Computed values

MgO8P2Sn (C2/m)
functional: hybrid DFT (HSE06)
calculated energy gap: 4.93 eV

M'-YTaO4 (P2/c), N substituting for O (3-fold site), 6.25% N
functional: DFT (r2SCAN)
lattice parameter a: 5.131 Å
b-axis length: 5.492 Å
lattice parameter c: 5.321 Å
average distance from the dopant site to its nearest neighbor: 1.947 Å
atomic volume change ΔΩ/Ω_0: 0.961 %

AlNaSe2 (I-42d)
functional: hybrid DFT (HSE06)
E_form: -1.19 eV atom⁻¹

NbRuTa2 (Fm-3m), neutral Ta-site vacancy, 32-atom cell, chemical potentials of the pure elements
functional: rev-vdW-DF2
remark: doubtful: it includes the strain energy of another functional's geometry
ΔE_f: 4.08 eV

MgSc4AgZn2 (R-3m), (11-20) surface, 11.9 Å film
functional: DFT (PBEsol)
specific surface energy: 1.33 J/m^2

InLaNi2 (R-3m), (11-20) slab, 4.4-Å-thick slab
functional: DFT (r2SCAN)
remark: doubtful: the average over energy may be far from the value at the Fermi level itself, and can even change the other way
near-Fermi-level density of states (DOS, window half-width ≈ 0.2 eV): 0.843 states/eV per atom

Pt7Sc3Si4 (P-1), neutral Pt-site vacancy (next to 5 Pt, 4 Sc and 3 Si), 28-atom cell, chemical potentials of the pure elements
functional: r²SCAN+D3(BJ)-ATM
remark: doubtful: it includes the strain energy of another functional's geometry
ΔE_f: 2.26 eV

HfIn2 (P4/mmm)
functional: DFT-LDA
near-Fermi-level density of states (DOS, window half-width ≈ 0.4 eV): 0.712 states/eV per atom